Computed values

r2SCAN+rVV10 gives Bi2Mg (space group C2/m, #12) a minimum magnesium–bismuth bond distance d_min of 3.07 Å. r2SCAN predicts that AuCuF8Rb2 (space group Immm, #71) has a minimum copper–fluorine bond distance d_min of 1.75 Å, a minimum gold–fluorine bond distance d_min of 1.93 Å and a minimum rubidium–fluorine bond distance d_min of 2.74 Å. r2SCAN gives MoSnV2 (space group P4/mmm, #123) a nearest-neighbour V–V distance of 2.59 Å, a minimum vanadium–molybdenum bond distance d_min of 2.66 Å and a minimum vanadium–tin bond distance d_min of 2.83 Å. r2SCAN+rVV10 predicts that BiCu2Te3 (space group Cc, #9) has a minimum copper–tellurium bond distance d_min of 2.53 Å and a minimum bismuth–tellurium bond distance d_min of 2.93 Å. r2SCAN gives LaPdSr2 (space group P4/nmm, #129) a minimum lanthanum–palladium bond distance d_min of 2.99 Å, a minimum strontium–palladium bond distance d_min of 3.07 Å and a nearest-neighbour Sr–Sr distance of 4.22 Å. r2SCAN+rVV10 gives AuBr6IRb2 (space group P2_1/c, #14) a minimum gold–bromine bond distance d_min of 2.45 Å, a minimum iodine–bromine bond distance d_min of 2.73 Å and a minimum rubidium–bromine bond distance d_min of 3.48 Å. r2SCAN gives Co2HfSi (space group Cmcm, #63) a minimum cobalt–silicon bond distance d_min of 2.32 Å and a minimum hafnium–silicon bond distance d_min of 2.74 Å. r2SCAN predicts that CeIn6Ni3 (space group Pmmn, #59) has a minimum nickel–indium bond distance d_min of 2.55 Å and a minimum cerium–indium bond distance d_min of 3.32 Å. r2SCAN gives CsH3KLi (space group P2_1/m, #11) a minimum lithium–hydrogen bond distance d_min of 1.82 Å, a minimum potassium–hydrogen bond distance d_min of 2.71 Å and a minimum cesium–hydrogen bond distance d_min of 3.03 Å. r2SCAN gives In3La5O (space group I4/mcm, #140) a minimum lanthanum–oxygen bond distance d_min of 2.39 Å, a nearest-neighbour In–In distance of 3.02 Å and a minimum lanthanum–indium bond distance d_min of 3.38 Å. r2SCAN predicts that Pt2Si2Sn (space group P6_3/mmc, #194) has a minimum platinum–silicon bond distance d_min of 2.39 Å and a minimum platinum–tin bond distance d_min of 2.78 Å. r2SCAN+rVV10 predicts that BeGeNa2Te4 (space group I-4, #82) has a minimum beryllium–tellurium bond distance d_min of 2.43 Å, a minimum germanium–tellurium bond distance d_min of 2.60 Å and a minimum sodium–tellurium bond distance d_min of 3.08 Å. r2SCAN+rVV10 gives AsCs2Sn (space group Pbcm, #57) a minimum tin–arsenic bond distance d_min of 2.76 Å and a minimum cesium–arsenic bond distance d_min of 3.60 Å. r2SCAN predicts that HfScY (space group Cmcm, #63) has a nearest-neighbour Hf–Hf distance of 2.87 Å, a minimum scandium–hafnium bond distance d_min of 3.14 Å and a minimum yttrium–hafnium bond distance d_min of 3.15 Å. r2SCAN+rVV10 gives Br8RaTl2 (space group C2/m, #12) a minimum thallium–bromine bond distance d_min of 2.57 Å and a minimum radium–bromine bond distance d_min of 3.30 Å. r2SCAN+rVV10 predicts that C11H6ClMnO4S (space group P-1, #2) has a minimum hydrogen–carbon bond distance d_min of 1.08 Å, a minimum carbon–oxygen bond distance d_min of 1.14 Å, a nearest-neighbour C–C distance of 1.39 Å, a minimum carbon–chlorine bond distance d_min of 1.74 Å, a minimum manganese–carbon bond distance d_min of 1.79 Å and a minimum carbon–sulfur bond distance d_min of 1.84 Å. r2SCAN gives CsAgGeF6 (space group P312) a minimum germanium–fluorine bond distance d_min of 1.81 Å, a minimum silver–fluorine bond distance d_min of 2.45 Å and a minimum cesium–fluorine bond distance d_min of 3.00 Å. r2SCAN+U predicts that CuFe2H2As2O10 (space group P-1) has a minimum hydrogen–oxygen bond distance d_min of 0.99 Å, a minimum arsenic–oxygen bond distance d_min of 1.66 Å, a minimum copper–oxygen bond distance d_min of 1.90 Å and a minimum iron–oxygen bond distance d_min of 1.91 Å. r2SCAN gives ScSeTeY (space group R3m, #160) a minimum scandium–selenium bond distance d_min of 2.75 Å, a minimum yttrium–selenium bond distance d_min of 2.82 Å and a minimum scandium–tellurium bond distance d_min of 3.03 Å. r2SCAN gives Zr3Fe3NiGe2 (space group P-62m) a minimum iron–nickel bond distance d_min of 2.44 Å, a minimum iron–germanium bond distance d_min of 2.62 Å and a minimum zirconium–nickel bond distance d_min of 2.70 Å. r2SCAN gives CaNb4O6 (space group P4/mmm, #123) a minimum niobium–oxygen bond distance d_min of 2.00 Å and a minimum calcium–oxygen bond distance d_min of 2.79 Å. r2SCAN predicts that AgPS2 (space group C2/c, #15) has a minimum phosphorus–sulfur bond distance d_min of 2.09 Å and a minimum silver–sulfur bond distance d_min of 2.41 Å. r2SCAN+rVV10 predicts that CeCl8CuK2 (space group P-1, #2) has a minimum copper–chlorine bond distance d_min of 2.21 Å, a minimum cerium–chlorine bond distance d_min of 2.59 Å and a minimum potassium–chlorine bond distance d_min of 3.05 Å. r2SCAN gives MgNiSc (space group Cmcm, #63) a nearest-neighbour Ni–Ni distance of 2.44 Å, a minimum scandium–nickel bond distance d_min of 2.62 Å and a minimum magnesium–nickel bond distance d_min of 2.71 Å.